Computed values

Formula  Space group  Method  Result
tetragonal Pd6InGe  P4/mmm, #123  r2SCAN  mean Bader charge on palladium atoms -0.23 e; mean Bader charge on indium atoms 0.85 e; mean Bader charge on germanium atoms 0.50 e
ZrHI3  Ima2  HSE06  computed VBM–CBM gap 2.75 eV
monoclinic Sr2Ir2GaSn3  Cm, #8  r2SCAN  bare plasma frequency ω_pl 3.92 eV; root-mean-square Fermi velocity 5.44 ×10⁵ m/s; ρ_0λ product 18.6 ×10⁻¹⁶ Ω m²; lowest plasma frequency ω_p 2.99 eV; ω_p,max 4.82 eV; ρ_0λ along the best axis 12.8 ×10⁻¹⁶ Ω m²
monoclinic Ti4O7  C2/m, #12  r2SCAN+U  mean Bader charge on titanium atoms 2.21 e; mean Bader charge on oxygen atoms -1.27 e